Calculated properties

A neutral N vacancy in ThHf4N6 (Cmcm) was studied in r²SCAN, where its net magnetic moment of the vacancy supercell relative to the pristine supercell equals 0.00 μB.

A neutral Mg vacancy in Mg3Au2Sn (P4/mmm) was studied in r²SCAN, where its net magnetic moment of the vacancy supercell relative to the pristine supercell equals 0.00 μB.

Within r²SCAN, a neutral vacant nitrogen site (VN) in C4 Hf8 N1 (No. 166) is found to have a net magnetic moment of the vacancy supercell relative to the pristine supercell of 0.00 μB.

Within r²SCAN, a neutral vacant oxygen site (VO) in delafossite CuCoO2 is found to have a net magnetic moment of the vacancy supercell relative to the pristine supercell of 0.00 μB.

Within r²SCAN, a neutral vacant nitrogen site (VN) in Al1 N2 Zr3 (No. 194) is found to have a net magnetic moment of the vacancy supercell relative to the pristine supercell of 0.00 μB.

A neutral Rh vacancy in Ti5VRh6 (Immm) was studied in r²SCAN, where its net magnetic moment of the vacancy supercell relative to the pristine supercell equals 0.60 μB.

A neutral vacant bismuth site (VBi) in Bi8 Se3 (No. 166) was studied in r2SCAN+rVV10, where its net magnetic moment of the vacancy supercell relative to the pristine supercell equals 0.00 μB.

A neutral vacant oxygen site (VO) in alumotantite (aluminum tantalate) was studied in r²SCAN, where its net magnetic moment of the vacancy supercell relative to the pristine supercell equals 0.00 μB.

A neutral vacant sulfur site (VS) in freieslebenite (AgPbSbS3) was studied in r²SCAN, where its net magnetic moment of the vacancy supercell relative to the pristine supercell equals 0.00 μB.

A neutral vacant germanium site (VGe) in Ge1 I3 Tl1 (No. 62) was studied in r2SCAN+rVV10, where its net magnetic moment of the vacancy supercell relative to the pristine supercell equals 0.00 μB.

Within r²SCAN, a neutral Fe vacancy in Fe2IrGa (F-43m) is found to have a net magnetic moment of the vacancy supercell relative to the pristine supercell of -1.89 μB.

Within r²SCAN, a neutral Mn vacancy in Ca2MnIr3 (R-3m) is found to have a net magnetic moment of the vacancy supercell relative to the pristine supercell of 1.15 μB.